Computed values

At the r²SCAN on HSE06 geometries level, Va_Si–Va_O in zircon-type ZrSiO4 (charge -3, spin 1/2, about Cs symmetry) shows a N↑ − N↓ summed over all O atoms of 0.28 electrons, a N↑ − N↓ summed over all Si atoms of 0.01 electrons and a N↑ − N↓ summed over all Zr atoms of 0.71 electrons.